Simulation summary

| formula | symmetry | system | functional | result | experiment |
|---|---|---|---|---|---|
| Bi2CdO4 | P2/c | - | hybrid DFT (HSE06) | calculated band gap E_g 2.23 eV | - |
| Ag2SiTe3 | Cmc21 | - | r2SCAN+rVV10 | crystallographic density D_x 5.80 g/cm³; energy relative to competing phases 22 meV atom⁻¹; cohesive energy per atom 3.17 eV atom⁻¹ | - |
| La4N3 | R-3m | - | r2SCAN+D4 | elongation of the equilibrium crystal shape 1; Wulff shape flatness 1.23; fraction of the Wulff shape covered by the predominant {hkl} family 43 %; weighted surface energy γ̄ (Wulff shape) 0.79 J/m²; formation energy at a particle size of 5 nm -1.248 eV atom⁻¹ | - |
| Li3V5O10 | P1 | - | r2SCAN+U | crystallographic density D_x 4.04 g/cm³; energy relative to competing phases 71 meV atom⁻¹ | - |
| Pr2Ni2Sn | Immm | - | DFT (r2SCAN) | shear modulus G 25 GPa; elastic modulus (E) 69 GPa | - |
| CuInS2 (copper indium sulfide) | Pna21 | - | hybrid DFT (HSE06) | calculated minimum vertical gap between the valence and conduction bands 1.34 eV; calculated E_g (with SOC) 1.33 eV; crystallographic density D_x 4.67 g/cm³; energy relative to competing phases -76 meV atom⁻¹ | CuInS2 (I-42d): band gap = 1.57 eV; CuInS2 (roquesite, I-42d): density = 4.78 g/cm³ (calculated from cell, X-ray cell) |
| ZnSnF6 | R-3 | (01-12) surface | r2SCAN+rVV10 | electron affinity (semilocal DFT) 5.90 eV; IE (semilocal DFT) 10.51 eV | - |
| Ag2ZnSiO4 | Pc | - | a calculation of effective masses (r2SCAN on HSE06's structure, without spin-orbit coupling) | electron DOS mass 0.34 mₑ; hole density-of-states effective mass 12.86 mₑ; avg. m_h* 5.36 mₑ; minimum energy separation to the next conduction band for states near the CBM 3.27 eV; lightest principal electron mass 0.31 mₑ; effective electron mass m_n* in the direction of largest mass 0.40 mₑ | - |
| (201) RuSeS surface | P213 | - | DFT (r2SCAN) | γ_surf 1.43 J/m² | - |
| CsRu2S2 | I4/mmm | - | r2SCAN+rVV10 | average volume per atom 21.2 Å³/atom | - |
| ordered Ga1.5Al0.5O3 | P-1 | - | r2SCAN+rVV10 | elongation of the equilibrium crystal shape 1.16; Wulff shape flatness 1.323; fraction of the Wulff shape covered by the predominant {hkl} family 39 %; weighted surface energy γ̄ (Wulff shape) 1.21 J/m²; formation energy at a particle size of 5 nm -2.338 eV atom⁻¹; sphericity of the equilibrium crystal shape 0.83 | - |
| (311) PbTi2O6 surface | Pbcn | - | DFT (r2SCAN) | γ_surf 1.00 J/m² | - |